We ran r²SCAN+rVV10//rev-vdW-DF2 on the reaction 6 Al(CH3)3(g) + 1/2 [ScI3]2(g) → Al3Sc(s) + 3 AlI(g) + 18 CH3(g) (remark: this method missed its lab check, putting depositions too far uphill) and found that its reaction energy (electronic) is 35.04 eV, its ΔG_rxn (200 °C, each gas at 1 bar) is 24.16 eV, its ΔG_rxn (300 °C, each gas at 1 bar) is 22.24 eV and its ΔG_rxn (400 °C, each gas at 1 bar) is 20.34 eV.
We ran harmonic transition-state theory on rev-vdW-DF2 on Ti(NH2)F(ads) → Ti(NH)F(ads) + H(ads) on TiN(100) with mixed N/Ti termination (remark: this method missed its lab check on barriers; the barrier may be too low, as DFT didn't follow the whole path) and found that its log10 of the forward rate constant in s⁻¹ at 200 °C is 5.4, its log10 of the forward rate constant in s⁻¹ at 300 °C is 6.7, its log10 of the forward rate constant in s⁻¹ at 400 °C is 7.6 and its log10 of the reverse rate constant in s⁻¹ at 300 °C, per site at unit coverages is 11.5.